crystal; symmetry; case; functional; remark; isotropic ¹⁷⁷Hf hyperfine coupling a [MHz]; axial ¹⁷⁷Hf hyperfine coupling b (A∥ = a + 2b) [MHz]
monoclinic HfO2; No. 14; nearest-neighbor F(i)–F(O) pair, charge +1, spin 1/2, on the O site with 3 Hf at a mean 2.08 Å, about C1 symmetry, nucleus: Hf with 6 O at 2.04 to 2.22 Å and 2 F at 2.22 to 2.43 Å, 2.21 Å from the atom with the most spin; PBEsol on HSE06 geometries; "a lower, rearranged state exists; the isotropic part lacks core polarization"; -7.41; 0.93